Simulation summary

BiGaO3 (R-3)
functional: HSE06
calculated min. direct gap: 4.39 eV